{"compound": "amorphous HfO2 with 6.7 OH/nm²", "system": "reaction Hf(NMe2)4 → HfC8H24N4(H)* (in which the surface's O-H bond parts, with what it took from the surface in brackets; Hf(NMe2)4 = tetrakis(dimethylamido)hafnium) at a full inhibitor layer of 3-hexyne (bound by hexyne + H* → C6H11*; 2.5 per nm²), 1.19 nm² cell", "method": "optB88-vdW//r2SCAN+rVV10", "remark": "not checked against measurements; one patch of a glass that a learned potential made", "ΔE‡ relative to the separated reactants [eV]": 0.08, "activation energy from the adsorbed state [eV]": 1.09, "transition-state energy difference between the inhibited and uninhibited surfaces (inhibited − uninhibited, each at its best site) [eV]": 2.35}
{"compound": "Cu-Cu contact between fcc (111) faces with interfacial B at 3 at/nm²", "system": "listed from the bottom up, close-packed rows parallel, the two leads aligned", "method": "r2SCAN", "remark": "an idealized interface", "net Bader charge per unit area of the B [e/nm²]": -0.8}